Computed values

| compound | symmetry | case | method | remark | result |
|---|---|---|---|---|---|
| body-centered cubic gold | - | - | optB88-vdW | - | DOS within ~0.2 eV of EF 0.292 states/eV per atom; average electron speed at the Fermi level 13.77 10⁵ m/s; elastic modulus C11 133.8 GPa; elastic modulus C12 142.6 GPa; elastic modulus C44 52.11 GPa |
| HfZr3N4 | Pm-3m | - | DFT-PBEsol | - | DOS within ~0.2 eV of EF 0.322 states/eV per atom; GH 164.4 GPa; Hill Young's modulus EH 411.1 GPa; elastic modulus C11 612.0 GPa; elastic modulus C12 105.4 GPa; elastic modulus C44 122.2 GPa |
| PbSi4C3Ge2 | R3m | pressurized to 8 GPa | DFT (LDA) | - | DOS within ~0.2 eV of EF 0.132 states/eV per atom |
| WMo | Cmmm | (001)-plane biaxial strain: -3.6% | DFT-PBE | - | DOS within ~0.2 eV of EF 0.566 states/eV per atom; strain energy per atom 68.45 meV/atom; mean biaxial stress (tension positive) -20.15 GPa |
| Cd2NbC2 | Imm2 | fixed Cd2ReC2 cell | DFT-PBEsol | doubtful: the average over energy may be far from the value at the Fermi level itself, and can even change the other way | DOS within ~0.2 eV of EF 0.471 states/eV per atom |
| AuMnAs | P4/nmm | fixed CuMnAs cell | DFT-PBE | doubtful | DOS within ~0.2 eV of EF 0.363 states/eV per atom |
| Mo2Pt3Pd | Pmm2 | (001)-plane biaxial strain: +1% | DFT-PBEsol | - | DOS within ~0.2 eV of EF 0.624 states/eV per atom; strain energy per atom 5.068 meV/atom; mean biaxial stress (tension positive) 5.657 GPa |
| W2CSi | R-3m | - | WC | - | DOS within ~0.2 eV of EF 0.555 states/eV per atom; average electron speed at the Fermi level 5.020 10⁵ m/s |
| Ti2Ru4IrAl3 | P4mm | under biaxial strain of -2.4% in the (001) plane, other dimensions fixed | DFT-PBEsol | doubtful: the k-mesh, or the interpolation on it, may be too coarse | DOS within ~0.2 eV of EF 0.441 states/eV per atom |
| PbZnTe2 | R-3m | at 4 GPa | DFT-PBE | - | DOS within ~0.2 eV of EF 0.203 states/eV per atom; average electron speed at the Fermi level 6.246 10⁵ m/s |
| AuCu3In4 | P2/m | - | DFT-PBEsol | - | DOS within ~0.2 eV of EF 0.412 states/eV per atom |
| FeCoMnNi | Pmmm | - | DFT (LDA) | - | DOS within ~0.2 eV of EF 1.518 states/eV per atom; average electron speed at the Fermi level 2.358 10⁵ m/s; DOS spin polarization near EF 37.47 %; maximum site-projected spin moment 1.583 μ_B |
| In6Sn | C2/m | under biaxial strain of +1.5% in the (001) plane, other dimensions fixed | DFT-PBEsol | doubtful: the k-mesh, or the interpolation on it, may be too coarse | DOS within ~0.2 eV of EF 0.446 states/eV per atom |
| antiperovskite Fe3RhN | - | (001)-plane biaxial strain: +1% | DFT-PBEsol | - | DOS within ~0.2 eV of EF 1.071 states/eV per atom; DOS spin polarization near EF -19.45 %; maximum site-projected spin moment 2.453 μ_B; strain energy per atom 2.654 meV/atom; mean biaxial stress (tension positive) 3.940 GPa |
| CsCeO2 | P4/mmm | under uniaxial strain of -1% in the [001] direction | DFT (LDA) | doubtful | DOS within ~0.2 eV of EF 1.215 states/eV per atom; DOS spin polarization near EF 55.99 % |
| LaAgSb2 | P4/nmm | (100)-plane biaxial strain: +1.2% | DFT (LDA) | doubtful | DOS within ~0.2 eV of EF 0.233 states/eV per atom |
| ZrWC | P3m1 | - | DFT-PBE | - | DOS within ~0.2 eV of EF 0.519 states/eV per atom; average electron speed at the Fermi level 2.078 10⁵ m/s |
| GeSiCSn | R3m | - | rev-vdW-DF2 | - | DOS within ~0.2 eV of EF 0.207 states/eV per atom |
| Sc2V2GeSi | P4mm | under uniaxial strain of -1% in the [100] direction | DFT (LDA) | - | DOS within ~0.2 eV of EF 1.119 states/eV per atom; maximum site-projected spin moment 0.000 μ_B |
| Sn5GeSi4 | R3m | - | DFT-PBEsol | - | DOS within ~0.2 eV of EF 0.188 states/eV per atom |
| CuInSn2 | P-3m1 | fixed AuInSn2 cell | DFT-PBEsol | - | DOS within ~0.2 eV of EF 0.383 states/eV per atom; average electron speed at the Fermi level 8.873 10⁵ m/s |
| BaPd2As2 | C2/m | fixed BaNi2As2 cell | DFT-PBE | - | DOS within ~0.2 eV of EF 0.773 states/eV per atom |
| NbTiC2 | R-3m | - | DFT-PBEsol | - | DOS within ~0.2 eV of EF 0.321 states/eV per atom; average electron speed at the Fermi level 6.052 10⁵ m/s |
| Ni3Cu3Sn2 | Pmm2 | - | DFT (LDA) | - | DOS within ~0.2 eV of EF 0.506 states/eV per atom |